Task: estimate the r²SCAN result for an O atom (bonded to 2 In and 1 Ga; 3.55 Å from the defect) at interstitial H (charge -1; as a hydroxyl; nearest metals Ga at 2.3 Å, Zn at 2.5 Å, Ga at 2.7 Å, Ga at 2.8 Å and Zn at 3.0 Å) in low-density a-InGaZnO4 model with ρ = 4.75 g·cm⁻³ (remark: not checked against measurements; a learned potential made the glass; it may ionize in a larger cell; metals trap two of the electrons, and in HSE06 such forms are almost never as stable as charge +1; includes a lasting rearrangement of the glass; without the cell's charged background, about 0.2 eV higher per unit of positive charge; with the core hole its sign may differ).
Answer: initial-state O 1s binding-energy shift (relative to its element's mean in the defect-free film) 0.34 eV and initial-state O 1s binding-energy shift (relative to the same atom without the defect) -0.10 eV